Calculated properties

compound & case & functional & remark & min. N-Al bond distance [Å] & maximum bond distance r$_{max}$(N–Al) [Å] & r(N_surf–Si_ads) [Å] \\
\hline
AlN(10$\bar{1}$0) (clean surface) & surface N atom (bonded to 3 Al, and to Si of the adsorbate; 0.2 Å above the adsorbate-free surface's top heavy atom) beside the adsorbed product of the step Si2Cl6 → SiCl3* + SiCl3* (SiCl3 = trichlorosilyl), coverage = 1.08/nm2 & r2SCAN+rVV10 & the product may have lower forms & 2.00 & 2.03 & 1.69 \\